DFT results

Q: What does LAK give for HfW2Si6 (space group C222)?
A: The calculated band gap is 0.00 eV.